Simulation summary

ZnCdGa2O5 in R3m, 1 + 1 superlattice / TASK / calculated energy band gap 1.44 eV
Sc2AgCu in No. 63 / MACE-MPA-0 (machine-learned potential) / Debye temperature from elastic constants 308.9 K
MnFePtNi3 in No. 47, periodic 2/2 multilayer / r2SCAN / density of electronic states g(E) within roughly 0.4 eV on either side of the Fermi level 0.789 states/eV per atom / spin polarisation of the electronic states near the Fermi level -47.40 % / highest spin magnetic moment among all atomic sites 3.652 Bohr magnetons
ZrHf2Se in No. 63 / HSE06 / calculated energy band gap 0.00 eV
A15 Ta3Ge / PBEsol / formation enthalpy -0.19 eV/atom
GaN (gallium(III) nitride) / PBEsol (remark: doubtful: two programs disagree under PBEsol) / hole effective mass (harmonic mean over directions) 0.407 m_e [experimental value: hole mass = 0.8 m_e (hexagonal, 300 K)]
BaSrTi2O6 (BST50) in No. 25, periodic 1/1 multilayer / r2SCAN / volume per atom 12.5 Å³ per atom
AgAu in No. 221, periodic 1/1 multilayer / sX-LDA / volume per atom 17.4 Å³ per atom